| compound | system | functional | remark | layer-resolved density of states at E_F for cation layer 7 [per eV per cation] | layer-resolved density of states at E_F for cation layer 8 [per eV per cation] |
|---|---|---|---|---|---|
| wurtzite Ga0.67Sc0.33N(0001) film sandwiched between V-terminated VN(111) electrodes under short-circuit conditions | 8 cation planes, ordered alloy, rarer cation in zigzag chains, VN (rock salt) strained to fit, one domain, plane index increasing along P from the interface it points away from | r2SCAN+rVV10 | not checked against measurements; an interface reacted | 0.099 | 0.22 |
| W/o-Hf0.5Zr0.5O2/W stack in short circuit ((001)-oriented Pca2_1 film, (110)-oriented metal) | N = 8 cation planes, ordered solid solution, bcc W coherently strained to the film, abrupt single-domain slab, polarization measured from cubic Fm-3m fluorite, P along bottom→top, one O atom inserted between cation planes 7 and 8 from the bottom, one O per 79 Å² in-plane, neutral cell, planes indexed from the interface the polarization points away from | r2SCAN+rVV10 | not checked against measurements | 0.0077 | 0.19 |